bare InP(110), Cl atom (bonded to P and In of the surface) of reacted ClF3 (split into Cl (on In and P), 2 × F (on In) and F (on P)), coverage 0.68 per nm²
functional: r²SCAN ΔSCF on r²SCAN+rVV10 geometries
remark: not checked against measurements; other products may be lower
chlorine 2p3/2 core-electron binding energy shift (ΔCEBE) from Cl bonded to 3 F in gaseous ClF3: -7.88 eV
ΔBE_initial(Cl 2p3/2) vs. Cl bonded to 3 F in ClF3(g): -4.97 eV
final-state contribution to the Cl 2p3/2 core-level shift relative to Cl bonded to 3 F in gas-phase ClF3: -2.91 eV

otherwise bare GaN(10-10), reaction NH3(g) + Cl* → NH2* + HCl(g) (exchange with a surface group; the molecule's H atom bonds to the surface group's Cl atom, and the rest of the molecule stays on the surface) at a surface Ga atom, a neighbouring N bears H, 1.32 nm² cell
functional: transition-state theory on RPBE//r²SCAN+rVV10
remark: not checked against measurements; a higher saddle may lie on the way; the barrier may be largely the molecule's release from another site; the products lie above the transition state
lg(r/s⁻¹) per free surface site, gas → TS, 1 Torr, 700 °C: -4.3
lg(r/s⁻¹) per free surface site, gas → TS, 1 Torr, 900 °C: -3.1
lg(r/s⁻¹) per free surface site, gas → TS, 1 Torr, 1100 °C: -2.2
lg(k/s⁻¹), adsorbed state → TS, at 700 °C: 1.1
lg(k/s⁻¹), adsorbed state → TS, at 900 °C: 3.3
lg(k/s⁻¹), adsorbed state → TS, at 1100 °C: 4.8

reaction dmap* → CH3N(CH3)CH2C(CH3)O* + H* on Al/Cu-terminated η2-CuAl(001) (axes b < c < a), dmap: 1-dimethylamino-2-propoxide
functional: RPBE//rev-vdW-DF2
remark: not checked against measurements
reaction energy at infinite separation of the adsorbed species: 0.37 eV

a 4-atom Au cluster on Si(111), with one CH3 on each top Si atom, lowest form found, unreacted with the surface
functional: HSE06+D3(BJ)//r²SCAN+rVV10
remark: the same calculation in r2SCAN+rVV10 missed its lab check; may include a change of the surface itself; an atom lies within the surface; includes the cost of raising sunken adatoms to the surface; the intact adatom is only metastable; rests on an intact structure that is metastable against reacting with the surface
Eb = [n E_adatom/slab − E_cluster/slab − (n − 1) E_slab]/n: 1.32 eV

amorphous InGaZnO4 (cooled at 270 K/ps), In atom (bonded to 5 O and 1 H; to 6 O without the defect; 1.93 Å from the defect) at an O vacancy with one H 3.0 Å away (charge -1; as H on metal; the missing O was bonded to 1 In, 1 Ga and 1 Zn; the metals nearest to the vacant site are Zn at 1.6 Å, In at 2.0 Å, Ga at 2.5 Å, Zn at 3.1 Å and Zn at 3.5 Å)
functional: r²SCAN
remark: such values missed their lab check, which had only other elements; a learned potential made the glass; it may ionize in a larger cell; metals trap two of the electrons, and in HSE06 such forms are almost never as stable as charge +1; includes a lasting rearrangement of the glass
¹¹⁵In quadrupolar coupling constant C_Q: 191 MHz
quadrupole asymmetry parameter η: 0.64

gas-phase conversion of SiClI(CH3)2 to SiClI2CH3 via protonolysis by HI with release of CH4
functional: CCSD(T)//ωB97X-D3(BJ)
molar reaction enthalpy ΔrH at T = 298 K: -67.3 kJ/mol

a single Pt adatom at an A step (with a square microfacet) of Pd(111)
functional: r²SCAN+rVV10
remark: this method missed its lab check on barriers; the adatom is metastable, as it's lower once it enters or rearranges the surface; the slab's magnetism may be an artefact
energy barrier for adatom hops across the upper terrace: 0.154 eV
Ea for hopping along the step foot: 0.595 eV
downhill hopping barrier across the step, from the upper edge: 0.733 eV
EES (hopping), descent saddle relative to terrace saddle: 0.594 eV
downhill exchange barrier at the step, from the upper edge: 0.168 eV
step-edge (Ehrlich–Schwoebel) barrier for interlayer exchange, descent saddle minus terrace saddle: 0.030 eV

reaction Ir(cod)(Cp)* → Ir(cyclo[CCH2CH2CHCHCH2CH2CH])(Cp)* + H* on Ir(211) precovered with 7.7 CO per nm², 1.82 nm² cell, cod: 1,5-cyclooctadiene
functional: optB88-vdW//rev-vdW-DF2
remark: the same calculation in rev-vdW-DF2 missed its lab check on clean surfaces' barriers; any barrier to entering the layer is left out
energy of the activated complex relative to the reactant in the gas phase: -1.14 eV

gas-phase conversion of Ru(OH)2F3 to Ru(OH)3F2 via protonolysis by H2O with release of HF
functional: PBE0-D3(BJ)//ωB97X-D3(BJ)
remark: the same calculation in ωB97M-V missed its lab check on activation energies
Δ‡H at 298 K (doublet PES, referenced to separated reactants): 0.5 kJ/mol

In-Ga-Zn oxide (amorphous, 4:1:1 metal atomic ratio), In atom (bonded to 6 O; 3.21 Å from the defect) at interstitial H (charge -1; as a hydroxyl; nearest metals In at 2.6 Å, In at 2.7 Å, In at 2.8 Å, Zn at 3.2 Å and In at 3.2 Å)
functional: r²SCAN
remark: such values missed their lab check, which had only other elements; a learned potential made the glass; it may ionize in a larger cell; metals trap two of the electrons, and in HSE06 such forms are almost never as stable as charge +1
¹¹⁵In quadrupolar coupling constant C_Q: 145 MHz
quadrupole asymmetry parameter η: 0.14

the reaction Ti(CH3CH(CH2)CH3)CpCl2* → TiCpCl2* + CH3CH(CH2)CH3* on Al-terminated γ-TiAl(110)
functional: rev-vdW-DF2
remark: this method missed its lab check; a lower path, on which other bonds change too, may exist
activation barrier relative to the adsorbed reactant: 0.83 eV

single B adatom on the bare W termination of WC(0001)
functional: transition-state theory on rev-vdW-DF2 with r²SCAN+rVV10's prefactor
remark: the same calculation in r2SCAN+rVV10 missed its lab check on barriers
hopping rate per path in the easiest direction at 25 °C: 2.4e+09 s⁻¹
hopping rate per path in the easiest direction at 100 °C: 1.2e+10 s⁻¹
hopping rate per path in the easiest direction at 250 °C: 7.2e+10 s⁻¹
hopping rate per path in the easiest direction at 400 °C: 2e+11 s⁻¹

cleavage of the Si–Si bond in the Si cluster model SiF3-SiH2SiH3 by aqueous HF2⁻, 3 further explicit waters, etchant at 1 mol/L, an alternative to the lowest path found, associative path
functional: DLPNO-CCSD(T)/CBS//B3LYP-D4 plus ωB97M-V/SMD solvation
remark: this method missed its lab check; rough, as a constrained structure stands in for a saddle
Gibbs free energy barrier at 25 °C (largest rise from the reactants or any preceding minimum): 60.1 kJ/mol

reaction Ru(cymene)(tmm)* → Ru(cyclo[C(CH(CH3)2)CHCHC(CH2)CHCH])(tmm)* + H* on Ru(0001) precovered with 10.1 H per nm², 1.59 nm² cell, cymene: p-cymene, tmm: trimethylenemethane
functional: optB88-vdW//rev-vdW-DF2
remark: the same calculation in rev-vdW-DF2 missed its lab check on clean surfaces' barriers; the search may have missed a lower arrangement of the layer
activation barrier relative to the adsorbed reactant: 0.37 eV

m-zirconia, substitutional antimony on the zirconium site (SbZr), net spin 0 μB at charge +1 and 1 μB at charge 0
functional: DD-r²SCAN
remark: one charge is never the lowest (negative U); the host also self-traps holes; such barriers missed their lab check, and real ones can be far lower
classical activation energy for hole capture at charge 0, from the CC diagram: 1.60 eV
hole capture barrier from Marcus theory (initial charge state 0): 1.02 eV

clean Cu2O(111), etch step SOCl2(g) → Cl (on 1 Cu) + SOCl (on 3 Cu), with the surface's Cu-Cu and Cu-Cu formed, and Cu-Cu, Cu-Cu, Cu-Cu and Cu-Cu parted (SOCl2 breaking its S-Cl bond), 1.24 nm² cell
functional: rev-vdW-DF2//r²SCAN+rVV10
remark: not checked against measurements; the surface is metastable, as it has a lower form
energy of reaction (infinitely separated reactants to product): -2.02 eV

reaction Sc(MeCp)3* → Sc(MeCp)2* + (MeCp)* on Al/Sc-terminated Al3Sc(111) precovered with 2.0 (MeCp) per nm², 2.03 nm² cell
functional: harmonic transition-state theory on RPBE//rev-vdW-DF2
remark: the barrier may be too high, as the path starts above the reactants' lowest state; the surface itself rearranges; the layer rearranges into a higher form than its reference, and a lower one may exist; any barrier to entering the layer is left out; no saddle, and the path may rise further; may be too fast, as any rise to the separated fragments isn't counted
log10(sr) at 300 °C, with sr the reactive sticking coefficient without blocking by the layer: -28.7

Sn(NMe2)4 adsorbed on bare bixbyite In2O3(111), coverage 0.56 per nm², intact
functional: r²SCAN+rVV10
remark: a bond of the surface opens
adsorption-induced deformation energy of the surface: 0.79 eV
energy cost of distorting the adsorbate from its free geometry to its adsorbed geometry: 1.49 eV
adsorbate-surface interaction energy relative to the deformed fragments: -5.44 eV
nonlocal vdW term of the adsorption energy: -1.08 eV

amorphous In-Ga-Zn oxide (In:Ga:Zn = 2:1:1), In atom (bonded to 6 O; 3.56 Å from the defect) at two interstitial H from a split H2 (charge 0; as one H on metal and a hydroxyl; the metals nearest to either H are In at 1.7 Å, Zn at 2.5 Å, Ga at 2.6 Å, In at 2.6 Å and Ga at 3.0 Å)
functional: r²SCAN
remark: not checked against measurements; a learned potential made the glass; the structure isn't a minimum in HSE06; with the core hole its sign may differ
In 1s binding energy shift without final-state effects, relative to the In average in the defect-free film: 0.25 eV
initial-state indium 1s core-electron binding energy minus that of the same atom without the defect: 0.09 eV

adsorbate-free Ni(111) surface, ordered monolayer of the phosphonic acid C18H39O3P (R-PO(OH)2 → RPO3* + H2, R = octadecyl), 4.81 molecules per nm², 1 per cell
functional: BEEF-vdW on rev-vdW-DF2 geometries
remark: not checked against measurements; uncertain by about 0.2 μB
change in the ferromagnetic slab's spin magnetic moment on monolayer formation: 0.7 μB per molecule

h-boron nitride (No. 194), substitutional magnesium on the boron site (MgB), at the measured lattice, charge +1, spin 1, about C3v symmetry, nucleus: N with 3 B at 1.44 to 1.45 Å, 2.42 Å from the atom with the most spin, mean of 6 alike
functional: r²SCAN on HSE06 geometries
¹⁴N nuclear quadrupole coupling constant: 0.22 MHz
spin density integrated over the atom's Voronoi cell: 0.042 electrons

adsorbate-free Mo(110) surface, ordered monolayer of the alcohol C8H18O (R-OH → RO* + ½ H2, R = octyl), 4.09 molecules per nm², 2 per cell
functional: optB88-vdW on rev-vdW-DF2 geometries
remark: not checked against measurements
average reaction energy per adsorbate (uncoated surface and gas as reference, negative = favourable): -2.59 eV

AlN(10-10) whose top Al and N atoms carry one NH2 and one H respectively, after Br has displaced 4.3 NH2 per nm², 0.93 nm² cell
functional: r²SCAN+rVV10
remark: from a provisional projection
Br-Al ICOHP (avg.), added Br attached to 1 Al: -6.02 eV
avg. Br-Al bond order from ICOBI, added Br on 1 Al: 0.77

non-crystalline Ga-Zn oxide of metal composition Ga:Zn = 1:5, Zn atom (bonded to 4 O at 1.94 to 2.04 Å) (the lower in coupling of 2 such), defect-free, quenched sample 6
functional: LAK on r²SCAN geometries
remark: such values missed their lab check; a learned potential made the glass
⁶⁷Zn quadrupolar coupling constant C_Q: -14.2 MHz

rutile tin dioxide, substitutional aluminum on the tin site (AlSn), neutral, 1 unpaired electron, 1e20 defects/cm³, averaged over directions
functional: HSE06 (partly with r²SCAN force constants) + T-matrix and Boltzmann transport
remark: the same calculation in r2SCAN missed its lab check; leaves out scattering by the defect's spin or reorientation
phonon heat conductivity at a temperature of 200 K: 47.6 W m⁻¹ K⁻¹
phonon heat conductivity at a temperature of 400 K: 25.5 W m⁻¹ K⁻¹
phonon heat conductivity at a temperature of 600 K: 17.5 W m⁻¹ K⁻¹

RuO4/hydroxylated m-HfO2(001), bridging OH density 7.6 nm⁻², coverage 0.95 per nm², intact
functional: RPBE-D3//r²SCAN+rVV10
remark: not checked against measurements
adsorption energy E_ads (negative = exothermic): -0.41 eV

HfO2/SiO2 on strained Si0.5Ge0.5(001) lattice-matched in plane to Si, Si atom (bonded to 1 O at 1.68 Å, 2 Si at 2.39 to 2.48 Å and 1 Ge at 2.47 Å; 1.3 Å from the defect's centre; 0.3 Å into the Si0.5Ge0.5 from the Si0.5Ge0.5/SiO2 interface at the channel's upper face) at an O vacancy (charge 0; 0.1 Å into the amorphous SiO2 from the Si0.5Ge0.5/SiO2 interface at the channel's upper face) in a stack
functional: HSE06 ΔSCF
remark: atoms' shifts narrowly missed their lab check; one small model of the interface; the alloy is an ordered stand-in; the frozen core made Si's shifts 12% too large in test molecules
Si 2p binding energy minus its average over interior sites of the Si0.5Ge0.5 without the defect: 1.30 eV

gaseous Pd(OH)(hfac), name: (hexafluoroacetylacetonato)(hydroxo)palladium
functional: binary-encounter-Bethe (BEB) theory on Hartree-Fock orbitals with an ωB97M-V threshold
remark: not checked against measurements
total EI cross section (70 eV): 19.5 Å²
total EI cross section (100 eV): 20.9 Å²
total EI cross section (200 eV): 19.0 Å²
total EI cross section (500 eV): 12.5 Å²
total EI cross section (1000 eV): 7.91 Å²

Al2O3 on GaN(0001), O atom (bonded to 4 Ga at 1.97 to 2.19 Å; 0.1 Å from the defect's centre; 1.5 Å into the GaN from the interface at the Ga face (0001) of GaN) at an N vacancy (charge +1; 1.5 Å into the GaN from the interface at the Ga face (0001) of GaN) in a stack
functional: r²SCAN ΔSCF on HSE06 geometries
remark: atoms' shifts narrowly missed their lab check; one small model of the interface; the glass has partly ordered; includes a wider rearrangement of the stack; atoms move off their sites; includes this model's interface dipole
EB − ⟨EB⟩ for O 1s (average taken inside the amorphous Al2O3 without the defect): 0.21 eV

gaseous S(OEt)2, name: diethoxosulfur
functional: G0W0@ωB97X-D3(BJ)//ωB97X-D3(BJ)
ionization energy of occupied level 1, counted from the highest, degenerate levels grouped: 8.7 eV
ionization energy of occupied level 2, counted from the highest, degenerate levels grouped: 11.0 eV
ionization energy of occupied level 3, counted from the highest, degenerate levels grouped: 12.6 eV
ionization energy of occupied level 4, counted from the highest, degenerate levels grouped: 12.6 eV
ionization energy of occupied level 5, counted from the highest, degenerate levels grouped: 13.4 eV
ionization energy of occupied level 6, counted from the highest, degenerate levels grouped: 14.1 eV

3C-SiC (F-43m), interstitial Ni, neutral
functional: PBEsol (partly with r²SCAN force constants) + T-matrix
remark: not checked against measurements
f_res,min from the phonon scattering phase shifts, sharp or broad resonance: 5.0 THz

reaction Ti(CH3)2Cp2* → Ti(CH3)Cp2* + CH3* on Si/Ti-terminated Ti5Si3(0001)
functional: harmonic transition-state theory on rev-vdW-DF2
remark: this method missed its lab check on barriers; the program warned about an electronic state
decadic logarithm of the forward rate coefficient in s⁻¹ at 200 °C: 4.1
decadic logarithm of the forward rate coefficient in s⁻¹ at 300 °C: 5.5
decadic logarithm of the forward rate coefficient in s⁻¹ at 400 °C: 6.5
log10 γ at 300 °C, γ = reaction probability per gas-surface collision: 0.0